DFT results

DD-r²SCAN gives Mg on Al's site in θ-Al2O3 in C2/m (in its lowest form at each charge) (remark: the supercell may bias an open shell's anisotropy; not checked against measurements) a slope of the formation energy with tensile biaxial strain in the (001) plane (charge 0) of -133 meV/% and a slope of the formation energy with tensile strain under uniaxial stress along [100] (charge 0) of -29 meV/%.
DD-r²SCAN predicts that the point defect Ti_i in β-Si3N4 (in its lowest form at each charge) (remark: the supercell may bias an open shell's anisotropy; not checked against measurements) has a slope of the formation energy with tensile biaxial strain in the (001) plane (charge +2, Fermi level at the valence band top) of -129 meV/% and a slope of the formation energy with tensile strain under uniaxial stress along [100] (charge +2, Fermi level at the valence band top) of -37 meV/%.
HSEsol predicts that the point defect Zn_Ga in InGaZnO4 in #10 (with its cations ordered, in its lowest form at each charge) (remark: the supercell may bias an open shell's anisotropy; not checked against measurements) has a slope of the formation energy with tensile biaxial strain in the (001) plane (charge +1, Fermi level at the valence band top) of -57 meV/% and a slope of the formation energy with tensile strain under uniaxial stress along [100] (charge +1, Fermi level at the valence band top) of -13 meV/%.
HSE06 gives the point defect Ni_Hf in m-HfO2 (in its lowest form at each charge) (remark: the spin is unsure; the supercell may bias an open shell's anisotropy; not checked against measurements) a slope of the formation energy with tensile biaxial strain in the (001) plane (charge 0) of 100 meV/% and a slope of the formation energy with tensile strain under uniaxial stress along [100] (charge 0) of -2 meV/%.
HSEsol predicts that the (Mg_Ga–H_i) defect complex in β-Ga2O3 in #12 (in its lowest form at each charge) (remark: the supercell may bias an open shell's anisotropy; not checked against measurements) has a slope of the formation energy with tensile biaxial strain in the (001) plane (charge +1, Fermi level at the valence band top) of -103 meV/% and a slope of the formation energy with tensile strain under uniaxial stress along [100] (charge +1, Fermi level at the valence band top) of -42 meV/%.
HSE06 gives the point defect Tc_In in cubic In2O3 (in its lowest form at each charge) (remark: the supercell may bias an open shell's anisotropy; not checked against measurements) a slope of the formation energy with tensile biaxial strain in the (001) plane (charge +3, Fermi level at the valence band top, minimum over orientations) of -36 meV/%, a slope of the formation energy with tensile biaxial strain in the (001) plane (charge +3, Fermi level at the valence band top, maximum over orientations) of 0 meV/%, a slope of the formation energy with tensile strain under uniaxial stress along [110] (charge +3, Fermi level at the valence band top, minimum over orientations) of -21 meV/% and a slope of the formation energy with tensile strain under uniaxial stress along [110] (charge +3, Fermi level at the valence band top, maximum over orientations) of 0 meV/%.
HSE06 gives the point defect Au_i in α-quartz SiO2 (in its lowest form at each charge) (remark: the supercell may bias an open shell's anisotropy; not checked against measurements) a slope of the formation energy with tensile biaxial strain in the (001) plane (charge +2, Fermi level at the valence band top) of -49 meV/%, a slope of the formation energy with tensile strain under uniaxial stress along [100] (charge +2, Fermi level at the valence band top, minimum over orientations) of -39 meV/% and a slope of the formation energy with tensile strain under uniaxial stress along [100] (charge +2, Fermi level at the valence band top, maximum over orientations) of 7 meV/%.
HSE06 predicts that the point defect Ir_Zr in m-ZrO2 (in its lowest form at each charge) (remark: the supercell may bias an open shell's anisotropy; not checked against measurements) has a slope of the formation energy with tensile biaxial strain in the (001) plane (charge 0) of 103 meV/% and a slope of the formation energy with tensile strain under uniaxial stress along [100] (charge 0) of 2 meV/%.
HSE06 gives Au on Mg's site in MgO in Fm-3m (in its lowest form at each charge) (remark: the spin is unsure; the supercell may bias an open shell's anisotropy; not checked against measurements) a slope of the formation energy with tensile biaxial strain in the (001) plane (charge +1, Fermi level at the valence band top) of -105 meV/% and a slope of the formation energy with tensile strain under uniaxial stress along [110] (charge +1, Fermi level at the valence band top) of -50 meV/%.
HSEsol gives the point defect Ga_Sn in rutile SnO2 (in its lowest form at each charge) (remark: the supercell may bias an open shell's anisotropy; not checked against measurements) a slope of the formation energy with tensile biaxial strain in the (001) plane (charge +1, Fermi level at the valence band top) of 20 meV/% and a slope of the formation energy with tensile strain under uniaxial stress along [100] (charge +1, Fermi level at the valence band top) of 4 meV/%.
r²SCAN gives the point defect Pt_Hf in ordered Hf0.5Zr0.5O2 in #7 (an ordered alloy, in its lowest form at each charge) (remark: the supercell may bias an open shell's anisotropy; not checked against measurements) a slope of the formation energy with tensile biaxial strain in the (001) plane (charge -1, Fermi level at the valence band top) of 22 meV/% and a slope of the formation energy with tensile strain under uniaxial stress along [100] (charge -1, Fermi level at the valence band top) of 7 meV/%.
HSEsol gives the point defect Sn_Zn in wurtzite ZnO (in its lowest form at each charge) (remark: unreliable, as a carrier is only weakly bound; not checked against measurements) a slope of the formation energy with tensile biaxial strain in the (001) plane (charge +1, Fermi level at the valence band top) of -145 meV/% and a slope of the formation energy with tensile strain under uniaxial stress along [100] (charge +1, Fermi level at the valence band top) of -40 meV/%.
HSE06 gives the point defect Mo_Ge in argutite (GeO2) (in its lowest form at each charge) (remark: the supercell may bias an open shell's anisotropy; not checked against measurements) a slope of the formation energy with tensile biaxial strain in the (001) plane (charge 0) of -76 meV/% and a slope of the formation energy with tensile strain under uniaxial stress along [100] (charge 0) of -21 meV/%.